DFT-r2SCAN run on 2H-MoS₂ (P6₃/mmc, No. 194), C–C defect pair (C_S–C_S), 2H polytype, at the measured lattice, charge 0, D3h symmetry, atom: one of the defect's two C, with 1 C and 3 Mo as neighbours finished: ωE (stiffest axis, all other atoms clamped) = 649 cm-1, Einstein wavenumber along the intermediate principal axis (all other atoms fixed) = 643 cm-1, single-atom vibrational frequency in the softest direction with all other atoms frozen = 600 cm-1
DFT-r2SCAN run on bixbyite In2O3 (Ia-3), Si on In's site next to Ti on In's site, charge +2, C1 symmetry, atom: the defect's Si, with 4 O as neighbours finished: ωE (stiffest axis, all other atoms clamped) = 583 cm-1, Einstein wavenumber along the intermediate principal axis (all other atoms fixed) = 564 cm-1, single-atom vibrational frequency in the softest direction with all other atoms frozen = 527 cm-1
HSE06 at r²SCAN's lattice run on AlN, Be–Si defect pair (Be_Al–Si_Al), charge +1, Cs symmetry, atom: the defect's Be, with 3 N as neighbours finished: ωE (stiffest axis, all other atoms clamped) = 690 cm-1
RPBE at r²SCAN's lattice run on alpha-Al₂O₃, Ga–Si defect pair (Ga_Al–Si_Al), charge -1, C3 symmetry, atom: the defect's Si, with 6 O as neighbours finished: ωE (stiffest axis, all other atoms clamped) = 523 cm-1
DFT-r2SCAN run on zinc blende SiC, C–H defect pair (C_Si–Hᵢ), 3C polytype, charge 0, C3v symmetry, atom: the defect's H, with 1 C as neighbours finished: ωE (stiffest axis, all other atoms clamped) = 2758 cm-1, Einstein wavenumber along the intermediate principal axis (all other atoms fixed) = 917 cm-1, single-atom vibrational frequency in the softest direction with all other atoms frozen = 917 cm-1
DFT-r2SCAN run on h-BN (P6₃/mmc, No. 194), N–O defect pair (N_B–O_N), at the measured lattice, charge 0, Cs symmetry, atom: the defect's O, with 2 B as neighbours finished: ωE (stiffest axis, all other atoms clamped) = 930 cm-1, Einstein wavenumber along the intermediate principal axis (all other atoms fixed) = 676 cm-1, single-atom vibrational frequency in the softest direction with all other atoms frozen = 384 cm-1
DFT-r2SCAN run on GaN, Be–Sc defect pair (Be_Ga–Sc_Ga), charge 0, Cs symmetry, atom: the defect's Be, with 3 N as neighbours finished: ωE (stiffest axis, all other atoms clamped) = 692 cm-1, Einstein wavenumber along the intermediate principal axis (all other atoms fixed) = 673 cm-1, single-atom vibrational frequency in the softest direction with all other atoms frozen = 466 cm-1
DFT-r2SCAN run on cubic Y₂O₃, Hf–N defect pair (Hf_Y–N_O), charge 0, C1 symmetry, atom: the defect's N, with 1 Hf, 3 Y and 2 O as neighbours finished: ωE (stiffest axis, all other atoms clamped) = 651 cm-1, Einstein wavenumber along the intermediate principal axis (all other atoms fixed) = 487 cm-1, single-atom vibrational frequency in the softest direction with all other atoms frozen = 442 cm-1
DFT-r2SCAN run on HfSiO4 (I41/amd), P on Si's site next to Y on Hf's site, charge -2, C1 symmetry, atom: the defect's P, with 3 O and 1 Si as neighbours finished: ωE (stiffest axis, all other atoms clamped) = 741 cm-1, Einstein wavenumber along the intermediate principal axis (all other atoms fixed) = 607 cm-1, single-atom vibrational frequency in the softest direction with all other atoms frozen = 575 cm-1
RPBE at r²SCAN's lattice run on beta-Ga₂O₃, Be–Hf defect pair (Be_Ga–Hf_Ga), charge 0, at a 6-fold site of Ga and a 4-fold site of Ga, C1 symmetry, atom: the defect's Be, with 4 O as neighbours finished: ωE (stiffest axis, all other atoms clamped) = 698 cm-1
DFT-r2SCAN run on HfO2 (Pca21), C on O's site next to Si on Hf's site, charge +2, at a 4-fold site of O, C1 symmetry, atom: the defect's C, with 2 O, 1 Si and 2 Hf as neighbours (remark: the structure may be metastable in r2SCAN) finished: ωE (stiffest axis, all other atoms clamped) = 838 cm-1, Einstein wavenumber along the intermediate principal axis (all other atoms fixed) = 667 cm-1, single-atom vibrational frequency in the softest direction with all other atoms frozen = 474 cm-1
DFT-r2SCAN run on zinc-blende AlAs (F-43m), C on As's site, charge -1, Td symmetry, atom: the defect's C, with 4 Al as neighbours finished: ωE (stiffest axis, all other atoms clamped) = 567 cm-1, Einstein wavenumber along the intermediate principal axis (all other atoms fixed) = 567 cm-1, single-atom vibrational frequency in the softest direction with all other atoms frozen = 567 cm-1
DFT-r2SCAN run on HfZrO4 (Pc), C on O's site next to Y on Hf's site, polar orthorhombic phase, Hf and Zr in alternate (001) planes, charge +1, at a 3-fold site of O, C1 symmetry, atom: the defect's C, with 2 O and 2 Zr as neighbours finished: ωE (stiffest axis, all other atoms clamped) = 869 cm-1, Einstein wavenumber along the intermediate principal axis (all other atoms fixed) = 573 cm-1, single-atom vibrational frequency in the softest direction with all other atoms frozen = 532 cm-1
PBEsol at r²SCAN's lattice run on C-type Sc₂O₃, Al–F defect pair (Al_Sc–F_O), charge -1, C1 symmetry, atom: the defect's Al, with 5 O and 1 F as neighbours finished: Einstein wavenumber ν̃_E in the stiffest direction with the remaining atoms held fixed (supercell of 80 sites, one k-point) = 425 cm-1
DFT-r2SCAN run on hexagonal La₂O₃ (P3̄m1, No. 164), Al–vacancy defect pair (Al_La–V_O), charge +2, at a 6-fold site of O, 4-fold site of O and a 4-fold site of O, C1 symmetry, atom: the defect's Al, with 4 O as neighbours finished: ωE (stiffest axis, all other atoms clamped) = 500 cm-1, Einstein wavenumber along the intermediate principal axis (all other atoms fixed) = 478 cm-1, single-atom vibrational frequency in the softest direction with all other atoms frozen = 444 cm-1
DFT-r2SCAN run on GaP, Be at the Ga position, charge -1, Td symmetry, atom: the defect's Be, with 4 P as neighbours finished: ωE (stiffest axis, all other atoms clamped) = 476 cm-1, Einstein wavenumber along the intermediate principal axis (all other atoms fixed) = 476 cm-1, single-atom vibrational frequency in the softest direction with all other atoms frozen = 476 cm-1
DFT-r2SCAN run on monoclinic ZrO₂ (P2₁/c, No. 14), N–N defect pair (N_O–N_O), charge +2, at a 3-fold site of O, C1 symmetry, atom: the other of the defect's two N, with 1 N and 2 Zr as neighbours (remark: the ground state's spin is unsure) finished: ωE (stiffest axis, all other atoms clamped) = 1045 cm-1, Einstein wavenumber along the intermediate principal axis (all other atoms fixed) = 494 cm-1, single-atom vibrational frequency in the softest direction with all other atoms frozen = 312 cm-1
DFT-r2SCAN run on cubic BAs, C–H defect pair (C_As–Hᵢ), charge -1, C3v symmetry, atom: the defect's H, with 1 B as neighbours (remark: further local modes may be missing) finished: ωE (stiffest axis, all other atoms clamped) = 2070 cm-1, Einstein wavenumber along the intermediate principal axis (all other atoms fixed) = 863 cm-1, single-atom vibrational frequency in the softest direction with all other atoms frozen = 863 cm-1
DFT-r2SCAN run on Ge, Ga–O defect pair (Ga_Ge–Oᵢ), at the measured lattice, charge -1, C1 but nearly Cs symmetry, atom: the defect's O, with 2 Ge as neighbours finished: ωE (stiffest axis, all other atoms clamped) = 790 cm-1, Einstein wavenumber along the intermediate principal axis (all other atoms fixed) = 371 cm-1, single-atom vibrational frequency in the softest direction with all other atoms frozen = 116 cm-1
DFT-r2SCAN run on β-Si₃N₄, B–P defect pair (B_Si–P_Si), charge +1, C1 symmetry, atom: the defect's P, with 4 N as neighbours (remark: the defect has a further local mode, which wasn't calculated) finished: ωE (stiffest axis, all other atoms clamped) = 644 cm-1, Einstein wavenumber along the intermediate principal axis (all other atoms fixed) = 625 cm-1, single-atom vibrational frequency in the softest direction with all other atoms frozen = 593 cm-1
DFT-r2SCAN run on zinc-blende CdTe (F-43m), P on Te's site next to interstitial H, charge 0, C3v symmetry, atom: the defect's H, with 1 P as neighbours (remark: the structure may be metastable in r2SCAN) finished: ωE (stiffest axis, all other atoms clamped) = 2252 cm-1, Einstein wavenumber along the intermediate principal axis (all other atoms fixed) = 485 cm-1, single-atom vibrational frequency in the softest direction with all other atoms frozen = 485 cm-1
PBEsol at r²SCAN's lattice run on Si₂N₂O (Cmc2₁, No. 36), F–vacancy defect pair (F_O–V_N), charge -1, C1 symmetry, atom: the defect's F, with 1 Si as neighbours finished: ωE (stiffest axis, all other atoms clamped) = 540 cm-1
DFT-r2SCAN run on 2H-WS₂, C–N defect pair (C_S–N_S), 2H polytype, at the measured lattice, charge -1, C3v symmetry, atom: the defect's C, with 1 N and 3 W as neighbours finished: ωE (stiffest axis, all other atoms clamped) = 743 cm-1, Einstein wavenumber along the intermediate principal axis (all other atoms fixed) = 739 cm-1, single-atom vibrational frequency in the softest direction with all other atoms frozen = 570 cm-1